DFT results

Pt2CuAl (P3m1) by DFT (PBEsol) => formation energy -0.32 eV per atom
ordered Ga$_{0.5}$Al$_{0.5}$P$_{0.5}$Sb$_{0.5}$ (Pmm2) by DFT (PBE) => calculated smallest direct gap 0.420 eV
ordered InSe$_{0.5}$S$_{0.5}$ (R3m) by rev-vdW-DF2 (remark: without LO-TO splitting) => ω$_{max}$(Γ) 259 cm^-1
ordered In$_{0.5}$Sc$_{0.5}$N (P3m1) by DFT (PBE) => lowest optical-branch frequency at the BZ center (negative for an imaginary mode) 120.2 cm^-1, average high-frequency dielectric constant 6.916, static refractive index n(0) averaged over directions 2.630